DFT results

BaPbNb₂N₂O₄ (space group I4mm, No. 107) was studied in BLYP, where its reciprocal of the direction-averaged inverse hole effective mass equals 0.706 m_0.

ordered InP₀.₂₅As₀.₅Sb₀.₂₅ (space group R3m, No. 160) was studied in PBEsol, where its stiffness matrix element C44 equals 22.00 GPa, its Voigt-Reuss-Hill Poisson ratio ν_VRH equals 0.301, its Vickers hardness predicted by an empirical model equals 3.695 GPa, its polycrystalline longitudinal sound velocity equals 3.973 km s⁻¹, its polycrystalline transverse sound velocity equals 2.119 km s⁻¹ and its ΘD (elastic) equals 229.3 K.

NaAgC₂ (space group P4/mmm, No. 123) was studied in MACE-MPA-0 (machine-learned potential), where its compression modulus equals 36 GPa.

GaAl₅P₃As₃ (space group P3m1, No. 156) was studied in ωB97X, where its calculated Eg equals 6.5 eV.

Within r²SCAN, HgPb₂Sn₂Te₅ (space group Imm2, No. 44) is found to have a N(E) within ~0.2 eV of EF of 0.247 states/eV per atom.

Within HSE06+D3(BJ), BaS2O6 (space group R3) is found to have a calculated Eg of 6.9 eV.

Ag₄SrSb₂ (space group R-3m, No. 166) (lattice fixed to that of Ag₄SrAs₂) was studied in r²SCAN (remark: without LO-TO splitting), where its top zone-centre optical mode equals 180 1/cm.

Within r²SCAN, CrCo₂In (space group Fm-3m, No. 225) (lattice fixed to that of TiCo₂In) is found to have a ⟨dNN⟩ of 2.620 Å and a mean Cr-site bond distance (CN = 8) of 2.620 Å.

SrLaRu2Sn2 (space group P4mm) was studied in PBEsol, where its intrinsic resistivity at 300 K equals 104 μΩ cm.

TiPdAl (space group P6₃/mmc, No. 194) (under biaxial strain of +2% in the (0001) plane, other dimensions fixed) was studied in HSE06, where its calculated Eg equals 0.0 eV.

MgTl2Cl4 (space group C2/m) was studied in r²SCAN, where its average nearest-neighbor distance around Tl (CN = 7) equals 3.263 Å.

CdPbTeO6 (space group P312) was studied in r2SCAN0, where its average volume per atom equals 13 Å3/atom.